DFT results

VIr2Zn (space group P4/mmm) / r²SCAN (remark: metallic, and in good metals electrons carry most of the heat) / Pugh's ratio B/G 2.31 / v_l 5.07 km s⁻¹ / transverse elastic wave velocity v_t 2.65 km s⁻¹ / average speed of sound 2.97 km s⁻¹ / T_D 369 K / κ_ph,min 1.0 W m-1 K-1